First-principles data

CsTlCeBr₆ (space group P3̄1c) was studied in r²SCAN+rVV10, where its avg. Bader vol. (Cs) equals 39.8 Å3, its avg. Bader vol. (Tl) equals 33.3 Å3, its avg. Bader vol. (Ce) equals 18.8 Å3 and its avg. Bader vol. (Br) equals 43.1 Å3.

kamchatkite (KCu₃O(SO₄)₂Cl) (space group Pnma) was studied in r²SCAN+U, where its avg. Bader vol. (K) equals 20.7 Å3, its avg. Bader vol. (Cu) equals 9.5 Å3, its avg. Bader vol. (S) equals 3.5 Å3, its avg. Bader vol. (Cl) equals 31.6 Å3 and its avg. Bader vol. (O) equals 14.4 Å3.

Within DFT (r2SCAN), ScPt₃Al₂ (space group P6₃/mmc) is found to have an avg. Bader vol. (Sc) of 10.4 Å3, an avg. Bader vol. (Pt) of 24.7 Å3 and an avg. Bader vol. (Al) of 5.7 Å3.

Na3Tb2TmS6 (space group C2/m) was studied in DFT (r2SCAN), where its avg. Bader vol. (Na) equals 9.3 Å3, its avg. Bader vol. (Tb) equals 15.9 Å3, its avg. Bader vol. (Tm) equals 14.4 Å3 and its avg. Bader vol. (S) equals 32.7 Å3.

La₂Ni₃As (space group Fmmm) was studied in DFT (r2SCAN), where its avg. Bader vol. (La) equals 21.7 Å3, its avg. Bader vol. (Ni) equals 17.8 Å3 and its avg. Bader vol. (As) equals 23.2 Å3.

Within DFT (r2SCAN), Sc₅TiZn₆ (space group Cmmm) is found to have an avg. Bader vol. (Sc) of 12.1 Å3, an avg. Bader vol. (Ti) of 14.1 Å3 and an avg. Bader vol. (Zn) of 23.5 Å3.

SrCuW₂O₈ (space group P1̄) was studied in r²SCAN+U, where its avg. Bader vol. (Sr) equals 17.7 Å3, its avg. Bader vol. (Cu) equals 11.2 Å3, its avg. Bader vol. (W) equals 9.1 Å3 and its avg. Bader vol. (O) equals 14.5 Å3.

RbCuPaTe₄ (space group P2₁/m) was studied in r²SCAN+rVV10, where its avg. Bader vol. (Rb) equals 28.3 Å3, its avg. Bader vol. (Cu) equals 15.1 Å3, its avg. Bader vol. (Pa) equals 21.9 Å3 and its avg. Bader vol. (Te) equals 38.9 Å3.

SbAs₂Se₆ (space group C2/c) was studied in r²SCAN+rVV10, where its avg. Bader vol. (Sb) equals 21.1 Å3, its avg. Bader vol. (As) equals 19.1 Å3 and its avg. Bader vol. (Se) equals 28.1 Å3.

Tl2Zr(AsO4)2 (space group P-3) was studied in DFT (r2SCAN), where its avg. Bader vol. (Tl) equals 31.6 Å3, its avg. Bader vol. (Zr) equals 10.1 Å3, its avg. Bader vol. (As) equals 7.5 Å3 and its avg. Bader vol. (O) equals 16.6 Å3.

K₂MgF₄ (space group I4/mmm) was studied in DFT (r2SCAN), where its avg. Bader vol. (K) equals 18.7 Å3, its avg. Bader vol. (Mg) equals 4.4 Å3 and its avg. Bader vol. (F) equals 15.2 Å3.

Within r²SCAN+rVV10, CsCu₂IBrCl (space group P2₁/m) is found to have an avg. Bader vol. (Cs) of 37.9 Å3, an avg. Bader vol. (Cu) of 13.9 Å3, an avg. Bader vol. (I) of 39.7 Å3, an avg. Bader vol. (Br) of 36.4 Å3 and an avg. Bader vol. (Cl) of 30.5 Å3.

C18H18Cu3N18Na2O6 (space group P-1) was studied in r²SCAN+rVV10, where its avg. Bader vol. (Na) equals 8.5 Å3, its avg. Bader vol. (Cu) equals 10.7 Å3, its avg. Bader vol. (C) equals 9.3 Å3, its avg. Bader vol. (O) equals 13.7 Å3, its avg. Bader vol. (N) equals 14.5 Å3 and its avg. Bader vol. (H) equals 6.6 Å3.

HfPd₆Au₅ (space group Cmmm) was studied in DFT (r2SCAN), where its avg. Bader vol. (Hf) equals 12.1 Å3, its avg. Bader vol. (Pd) equals 15.7 Å3 and its avg. Bader vol. (Au) equals 17.8 Å3.

Within r²SCAN+rVV10, Ba₃Te₂ (space group R3̄m) is found to have an avg. Bader vol. (Ba) of 43.7 Å3 and an avg. Bader vol. (Te) of 56.6 Å3.

Within r²SCAN+rVV10, Sn₅Ge₃Br₁₆ (space group Cm) is found to have an avg. Bader vol. (Sn) of 24.1 Å3, an avg. Bader vol. (Ge) of 18.4 Å3 and an avg. Bader vol. (Br) of 38.7 Å3.

Within DFT (r2SCAN), CaMgZn₂Ga₂ (space group P3̄m1) is found to have an avg. Bader vol. (Ca) of 14.5 Å3, an avg. Bader vol. (Mg) of 6.4 Å3, an avg. Bader vol. (Zn) of 21.7 Å3 and an avg. Bader vol. (Ga) of 25.4 Å3.

Ba3Mn2ZrO9 (space group P63/mmc) was studied in r²SCAN+U, where its avg. Bader vol. (Ba) equals 21.5 Å3, its avg. Bader vol. (Mn) equals 6.7 Å3, its avg. Bader vol. (Zr) equals 9.8 Å3 and its avg. Bader vol. (O) equals 12.5 Å3.

Within r²SCAN+U+rVV10, Cs₂NaNiBr₆ (space group P3̄m1) is found to have an avg. Bader vol. (Cs) of 37.9 Å3, an avg. Bader vol. (Na) of 8.6 Å3, an avg. Bader vol. (Ni) of 10.9 Å3 and an avg. Bader vol. (Br) of 36.3 Å3.

Within r²SCAN+rVV10, AgAuTe2Se2 (space group P2/c) is found to have an avg. Bader vol. (Ag) of 21.1 Å3, an avg. Bader vol. (Au) of 22.7 Å3, an avg. Bader vol. (Te) of 29.2 Å3 and an avg. Bader vol. (Se) of 26.3 Å3.

fergusonite LaNbO₄ (space group C2/c) was studied in DFT (r2SCAN), where its avg. Bader vol. (La) equals 17.6 Å3, its avg. Bader vol. (Nb) equals 10.0 Å3 and its avg. Bader vol. (O) equals 14.1 Å3.

YScBr₆ (space group C2) was studied in r²SCAN+rVV10, where its avg. Bader vol. (Y) equals 14.6 Å3, its avg. Bader vol. (Sc) equals 10.3 Å3 and its avg. Bader vol. (Br) equals 38.5 Å3.

Within DFT (r2SCAN), CdZnS2 (space group P3m1) is found to have an avg. Bader vol. (Cd) of 19.7 Å3, an avg. Bader vol. (Zn) of 13.9 Å3 and an avg. Bader vol. (S) of 27.9 Å3.

Within DFT (r2SCAN), Ca2Ir3O8 (space group R-3m) is found to have an avg. Bader vol. (Ca) of 12.5 Å3, an avg. Bader vol. (Ir) of 13.6 Å3 and an avg. Bader vol. (O) of 13.0 Å3.